Calculated properties

Compound & Space group & Case & Theory & Atomic volume [Å3/atom] \\
\hline
tetragonal TaNbCo$_{6}$ & P4/mmm & +3% uniaxial strain along [001] & SevenNet-0 (machine-learned potential) & 12.2 \\